{"formula": "ordered In0.5Ga0.25Al0.25N", "sg": "#25", "xc": "mBJ", "theoretical minimum direct band gap [eV]": 1.552}